DFT results

compound & space group & functional & volume [Å³/atom] \\
\hline
B2Sc3N5 & R3m & DFT (PBEsol) & 10.8 \\